Calculated properties

PBEsol run on amorphous InGaZnO4 with 6.9 OH per nm², band of the O-H stretch of hydrogen-bonded OH bonded to Ga (one mode per cell) at the reacting site after the step O-SnMe3* + H2O → O-SnMe2(OH)* + CH4 (earlier: SnMe4 binds at O-H and loses Me as CH4), 1.2 nm² cell (remark: one small patch, and a learned potential made the glass; another conformer than in r2SCAN+rVV10; the product may have lower forms) finished: mean bond length ⟨r⟩ of the stretching bonds = 1.001 Å
RPBE ΔSCF on r2SCAN+rVV10 geometries run on clean Ru(0001) surface, N atom (bonded to 2 C and Ta) of intact adsorbed Ta(NtBu)(NEt2)3, surface concentration Γ = 0.63 nm⁻² (remark: its lab check passed, but had no case like this) finished: N 1s core-level binding energy relative to E_F (calibrated against one experimental peak) = 397.73 eV
r2SCAN run on amorphous Ga-Zn-O with Ga:Zn = 5:1, O atom (bonded to 3 Ga; 3.76 Å from the defect) at interstitial H (charge -1; as a hydroxyl; nearest metals Ga at 2.4 Å, Ga at 2.6 Å, Zn at 2.7 Å, Ga at 3.0 Å and Ga at 3.2 Å) (remark: not checked against measurements; a learned potential made the glass; metals trap two of the electrons; includes a lasting rearrangement of the glass; without the cell's charged background, about 0.2 eV higher per unit of positive charge; with the core hole its sign may differ) finished: ΔE_B(O 1s, initial state) with respect to the pristine-film O average = -0.41 eV, initial-state oxygen 1s core-electron binding energy minus that of the same atom without the defect = -0.05 eV
HSE06 on r2SCAN geometries run on amorphous In-Zn-O with In:Zn = 5:1, O atom (of a hydroxyl; neighbours Zn at 2.17 Å (which has 5 O), In at 2.19 Å (5 O), In at 2.34 Å (6 O); H at 0.969 Å; 0.97 Å from the defect) at interstitial H (charge +1; as a hydroxyl; nearest metals Zn at 2.5 Å, In at 2.6 Å, In at 2.6 Å, In at 3.0 Å and Zn at 3.2 Å) (remark: such values missed their lab check; a learned potential made the glass) finished: ¹⁷O C_Q = -6.19 MHz, electric field gradient asymmetry parameter = 0.32
HSE06 ΔSCF on r2SCAN+rVV10 geometries run on bare (0001) surface of α-Al2O3, surface Al atom (bonded to 5 O; 1.5 Å below the adsorbate-free surface's top heavy atom) beside intact adsorbed dicobalt hexacarbonyl tert-butylacetylene, surface concentration Γ = 0.73 nm⁻² (remark: its lab check passed, but had no case like this; a bond of the surface opens) finished: ΔBE(Al 2p3/2) vs. the substrate peak = 0.10 eV
LDA on rescaled PBEsol geometries run on nickel (No. 225), [11-2]-oriented open step edge on the (111) face, no reconstruction, monolayer-high, from the (354) vicinal surface with 9.8 Å wide terraces (remark: such dipoles came out smaller than the few measured ones) finished: dipole moment per step-edge period μ_step (positive for a work function decrease) = 0.308 D
r2SCAN+rVV10 run on short-circuited Al/BaTiO3/Al heterostructure (tetragonal P4mm film, all layers (001)-oriented), 16 cation planes thick, ending in TiO2 below and BaO above, fcc Al strained to fit the film, started as one domain, polarized toward the top interface, polarity named as it started, planes counted from the interface that the polarization points away from (remark: not checked against measurements; the film split into two opposed domains, so its polarization and field are only means; an electrode reconstructed) finished: out-of-plane polar displacement of cations relative to anions in cation layer 13 = -0.16 Å, out-of-plane polar displacement of cations relative to anions in cation layer 14 = -0.17 Å, out-of-plane polar displacement of cations relative to anions in cation layer 15 = -0.20 Å, out-of-plane polar displacement of cations relative to anions in cation layer 16 = -0.53 Å
RPBE//r2SCAN+rVV10 run on H-terminated InN(0001) apart from the reaction site, reaction GaCl3(g) + NH2* → NH(GaCl2)* + HCl(g) (exchange with a surface group; the two bonds swap partners) at a surface In atom, three out of four top-layer atoms carry H, as does an In next to the site, 1.30 nm² simulation cell (remark: not checked against measurements; the surface rearranged as it relaxed) finished: ΔE_ads before reaction (negative if bound) = -1.27 eV
LAK on r2SCAN geometries run on heavily Mn-doped 4H-SiC (P6_3mc) with 6.25% substitution on the C sublattice (3.0×10²¹ cm⁻³), ordered neutral dopants, h site next to 4 Si, undoped-host r2SCAN lattice, site symmetry Cs, no SOC (remark: not checked against measurements; another form is close in energy, and other methods may prefer it) finished: calculated mean energy of the fourth-lowest minority-spin impurity band in the gap (above the valence band edge) = 1.90 eV, calculated bottom of the fourth-lowest minority-spin impurity band in the gap (above the valence band edge) = 1.55 eV, calculated top of the fourth-lowest minority-spin impurity band in the gap (above the valence band edge) = 2.09 eV, filling of the fourth-lowest minority-spin impurity band in the gap = 100 %, share on Mn of the fourth-lowest minority-spin impurity band in the gap = 74 %, share on Mn's neighbors of the fourth-lowest minority-spin impurity band in the gap = 9.0 %
r2SCAN run on amorphous In-Ga-O with In:Ga = 1:5, O atom (bonded to 3 Ga at 1.88 to 1.91 Å), non-defective cell, melt-quench realization 8 (remark: such values missed their lab check; a learned potential made the glass) finished: ¹⁷O C_Q = 5.73 MHz, electric field gradient asymmetry parameter = 0.83
binary-encounter-Bethe (BEB) theory on G0W0 levels//ωB97X-D3(BJ) run on gaseous GaCl2(OSiMe3), name: dichloro(trimethylsiloxo)gallium (remark: this method missed its lab check) finished: maximum total electron-impact ionization cross section = 23.2 Å²
HSE06 ΔSCF on r2SCAN+rVV10 geometries run on HfO2 (amorphous, 6.7 surface OH per nm²), surface O atom (bonded to 3 Hf, and to Ti of the adsorbate; 2.7 Å below the adsorbate-free surface's top heavy atom) beside intact adsorbed Ti(OMe)4, surface concentration Γ = 0.84 nm⁻² (remark: its lab check passed, but had no case like this; one small patch, and a learned potential made the glass; a bond of the surface opens) finished: O 1s core ionization energy (relative to the vacuum level of the surface with no adsorbate, calibrated using one experimental peak) = 535.29 eV, ΔBE(O 1s) vs. the substrate peak = 0.94 eV